r2SCAN run on ScGeSe [P4/nmm], (001) surface, ending in Se over Sc finished: specific surface energy = 0.33 J m⁻²
r2SCAN run on lanthanum monosilicide [Cmcm, #63], (100) slab, outermost layer LaSi, subsurface LaSi finished: work function Φ = 3.25 eV
r²SCAN+rVV10 run on Ag₂Ga₂Te₃Se [C2, #5] finished: mean atomic volume = 28.6 Å³ per atom
r2SCAN run on Fe₀.₇₅V₀.₂₅ [Im3̄m, #229], random-alloy phase finished: average NN distance d(V–V) = 2.56 Å, average vanadium–iron nearest-neighbour (NN) separation = 2.50 Å, average NN distance d(Fe–Fe) = 2.49 Å